DFT-PBEsol predicts that Lu (P6_3/mmc, #194) has a softest optical mode frequency at q = 0 (negative if unstable) of 72.60 cm⁻¹.
DFT-PBEsol predicts that Al2PAs (R3m, #160) (-1% biaxial strain in the (0001) plane) has a softest optical mode frequency at q = 0 (negative if unstable) of 84.21 cm⁻¹ and an ε∞ (isotropic average) of 8.869.
PET-MAD-S 1.6 (machine-learned potential) gives ZrCuSi2 (P4/nmm) a softest optical mode frequency at q = 0 (negative if unstable) of 142.9 cm⁻¹.
DFT-PBEsol gives KIF2 (R-3m, #166) a softest optical mode frequency at q = 0 (negative if unstable) of -30.89 cm⁻¹.
DFT (LDA) gives PbSnAs2 (R3m) a softest optical mode frequency at q = 0 (negative if unstable) of 33.66 cm⁻¹.
DFT-PBEsol predicts that LiPdIn2 (Fm-3m, #225) has a softest optical mode frequency at q = 0 (negative if unstable) of 125.1 cm⁻¹.
MACE-MPA-0 (machine-learned potential) gives KBaHfNbO6 (F-43m) a softest optical mode frequency at q = 0 (negative if unstable) of 114.2 cm⁻¹.
DFT-PBEsol predicts that an isolated sheet of CuTe (+1% biaxial strain in its plane) has a softest optical mode frequency at q = 0 (negative if unstable) of 70.51 cm⁻¹.
PET-MAD-S 1.6 (machine-learned potential) predicts that HfSiC2 (R3m, #160) has a softest optical mode frequency at q = 0 (negative if unstable) of 145.0 cm⁻¹.
PBE+D3(BJ) predicts that Al2B2N2AsP (P-6m2, #187) has a softest optical mode frequency at q = 0 (negative if unstable) of -102.3 cm⁻¹.
rev-vdW-DF2 predicts that HfTe2 (P-3m1, #164) (+2% biaxial strain in the (0001) plane) has a softest optical mode frequency at q = 0 (negative if unstable) of 85.42 cm⁻¹.
DFT (LDA) predicts that 1T-SnSSe (+0.75% biaxial strain in the (0001) plane) has a softest optical mode frequency at q = 0 (negative if unstable) of 149.4 cm⁻¹.